Computed values

HSE06 predicts that TiSb3P (No. 6) (uniaxial [010] strain of +1%) has a calculated energy band gap of 0.00 eV. r2SCAN gives Mn3Fe3Pt2Ni4 (P2/m) a near-Fermi-level density of states (DOS, window half-width ≈ 0.4 eV) of 0.571 states/eV per atom, a near-EF spin polarization of -46.02 % and a maximum site-projected spin moment of 3.690 Bohr magnetons. HSE06+D3(BJ) predicts that C10H6Tl2F4N4 (C2/m) (remark: without LO-TO splitting) has a highest Γ-point phonon frequency of 3367 1/cm. LDA gives MoNi3 (No. 47) a calculated energy band gap of 0.00 eV.